{"compound": "film of ilmenite-type CaSnO3(10-14) on orthorhombic BiInO3(100)", "method": "r2SCAN+rVV10", "ideal work of separation (W_sep) [J m⁻²]": 2.00, "minimum distance across the interface d_min [Å]": 2.09, "interface dipole potential [eV]": -0.62}
{"compound": "β-Al0.5Ga1.5O3/β-Al1.5Ga0.5O3 on β-Al1.25Ga0.75O3(001)", "method": "a dielectric-dependent hybrid+SOC", "CBM of β-Al1.5Ga0.5O3 relative to β-Al0.5Ga1.5O3 [eV]": 1.017, "calculated bandgap of β-Al0.5Ga1.5O3 [eV]": 5.703, "calculated bandgap of β-Al1.5Ga0.5O3 [eV]": 6.972}
{"compound": "SbSr on amorphous HfO2", "method": "r2SCAN with HSE06 band edges", "remark": "a learned potential made the glass; doubtful", "Schottky barrier Φp [eV]": 4.377}
{"compound": "ZrNi3 contact on c-BN(001)", "method": "r2SCAN with HSE06 band edges", "remark": "this method failed its lab check", "Schottky barrier Φn [eV]": 3.71, "Schottky barrier Φp [eV]": 2.07}
{"compound": "Fm-3m SrF2(111) on Im-3m Mo(110)", "method": "r2SCAN+rVV10", "remark": "an idealized interface; this method failed its lab check", "reciprocal of the relaxed-ion interface capacitance per unit area [m²/F]": -2.2, "ΔEOT in the static (relaxed-ion) limit [Å]": -0.8}
{"compound": "rhombohedral Ga2O3(0001)/c-BN(111)B heterojunction", "method": "r2SCAN+rVV10 with HSE06 band edges", "VBM of Ga2O3 relative to BN [eV]": -4.14, "CBM of Ga2O3 relative to BN [eV]": -5.29}
{"compound": "Hf5Si3 on 3C-SiC(110)", "method": "r2SCAN", "interface energy per unit area [J m⁻²]": 2.09}
{"compound": "Fm-3m NbN(100) on R3m MoS2(0001)", "method": "r2SCAN+rVV10", "remark": "this method failed a lab check: work of separation", "ideal work of separation (W_sep) [J m⁻²]": 0.89}
{"compound": "PbZr0.25Ti0.75O3/SrSn0.75Ti0.25O3 on SrTiO3(001)", "method": "a dielectric-dependent hybrid+SOC", "remark": "this method failed a lab check: barrier for electrons", "CBM of SrSn0.75Ti0.25O3 relative to PbZr0.25Ti0.75O3 [eV]": 1.422}
{"compound": "Tm contact on CdS(0001)", "method": "r2SCAN", "interface energy per unit area [J m⁻²]": -4.72}
{"compound": "Ti5Si3 contact on AlGaAs2(110)", "method": "r2SCAN", "interface energy per unit area [J m⁻²]": 0.86}
{"compound": "Hf5Si3 contact on Si(110), with interfacial Se", "method": "r2SCAN", "interface energy per unit area [J m⁻²]": 0.79}
{"compound": "Co3Ti on amorphous SiO2", "method": "r2SCAN with HSE06 band edges", "remark": "a learned potential made the glass; doubtful", "Schottky barrier Φp [eV]": 5.136}
{"compound": "orthorhombic Si2N2O(110)/TiO2(110) (P4_2/mnm) heterojunction", "method": "r2SCAN+rVV10 with HSE06 band edges", "VBM of Si2N2O relative to TiO2 [eV]": 1.27, "CBM of Si2N2O relative to TiO2 [eV]": 4.54}
{"compound": "substitutional Te on Ge or Si sites at the Ge/Si(001) interface", "system": "1.69×10¹⁴ atoms/cm²", "method": "r2SCAN", "segregation energy relative to bulk silicon [eV]": 0.01, "segregation energy relative to bulk germanium [eV]": -0.12, "solute energy difference (germanium interior minus silicon interior) [eV]": 0.13}
{"compound": "tetragonal SrS2(001)/cubic GaN(100) heterojunction", "method": "r2SCAN+rVV10 with HSE06 band edges", "VBM of SrS2 relative to GaN [eV]": 1.11, "CBM of SrS2 relative to GaN [eV]": 0.49}
{"compound": "YIn3 contact on c-BN(110)", "method": "r2SCAN with HSE06 band edges", "remark": "this method failed its lab check", "Schottky barrier Φn [eV]": 2.44, "Schottky barrier Φp [eV]": 3.34}
{"compound": "ZrRu contact on SiGe(110)", "method": "r2SCAN with HSE06 band edges", "remark": "this method failed its lab check", "Schottky barrier Φn [eV]": 0.52, "Schottky barrier Φp [eV]": 0.51}
{"compound": "Nb0.9Hf0.1O2.45/GaN insulator-semiconductor interface", "method": "r2SCAN with hybrid band edges", "remark": "a learned potential made the glass", "VBO (hole barrier) [eV]": 1.333}
{"compound": "Au(001) deposited on CeO2(110) (fluorite structure)", "method": "r2SCAN+rVV10", "remark": "this method failed a lab check: a work of adhesion's change between two substrates", "separation work [J m⁻²]": 0.88, "work of adhesion (capped at twice the metal surface energy) [J m⁻²]": 0.88, "contact angle (CA) [°]": 111}
{"compound": "film of hexagonal CdSe(10-10) on cubic CdS(111)A", "method": "r2SCAN+rVV10", "ideal work of separation (W_sep) [J m⁻²]": 0.62, "minimum distance across the interface d_min [Å]": 2.65, "interface dipole potential [eV]": 0.92}
{"compound": "crystalline HfNbN2 on amorphous Al2O3 with 4.5 O/nm² between them", "method": "r2SCAN with HSE06 band edges", "remark": "a learned potential made the glass; doubtful", "Schottky barrier Φp [eV]": 3.526}
{"compound": "Rh2P contact on Si(001)", "method": "r2SCAN with HSE06 band edges", "remark": "this method failed its lab check", "Schottky barrier Φn [eV]": 0.48, "Schottky barrier Φp [eV]": 0.64}
{"compound": "Lu3Si5 on Si(001), with segregated Ga", "method": "r2SCAN", "interface energy per unit area [J m⁻²]": 0.73}